DFT results

With DFT (PBE), we obtain for orthorhombic GaNi3SbZn3 (Amm2, no. 38) (at 4 GPa) a density of states within about 0.2 eV of the Fermi level of 0.393 states/eV per atom.
Calculations on a sheet of TaS2 with LDA (VWN) yield a density of states within about 0.2 eV of the Fermi level of 0.744 states/eV per atom.
With SCAN, we obtain for hexagonal ordered W0.5Mo0.5Co3 (P-6m2, no. 187) a density of states within about 0.2 eV of the Fermi level of 0.625 states/eV per atom, a spin polarisation near the Fermi level of 22.10 % and a largest spin moment on one atom of 0.728 μB.
Calculations on L12 Pd3Au (Pm-3m) (-2% biaxial strain in the (110) plane) with DFT (PBE) yield a density of states within about 0.2 eV of the Fermi level of 1.301 states/eV per atom, an energy relative to the unstrained cell of 9.070 meV/atom and a mean in-plane stress, positive in tension of -4.370 GPa.
With DFT-LDA, we obtain for monoclinic Ag3Al2Cu3 (Pm, no. 6) (on the lattice of Ag3Cu3Sn2) a density of states within about 0.2 eV of the Fermi level of 0.312 states/eV per atom.
Calculations on tetragonal FeO2Zn (P4/mmm, no. 123) with rev-vdW-DF2 yield a density of states within about 0.2 eV of the Fermi level of 0.515 states/eV per atom, a mean Fermi velocity of 3.653 10⁵ m/s, a spin polarisation near the Fermi level of -59.12 % and a largest spin moment on one atom of 2.676 μB.
Calculations on trigonal AuCuSn2 (P-3m1, no. 164) with optB88-vdW yield a density of states within about 0.2 eV of the Fermi level of 0.319 states/eV per atom.
With BLYP, we obtain for rhombohedral Co5Pd (R32, no. 155) (-2% uniaxial strain along [1-100]) a density of states within about 0.2 eV of the Fermi level of 0.883 states/eV per atom, a spin polarisation near the Fermi level of -68.77 % and a largest spin moment on one atom of 1.666 μB.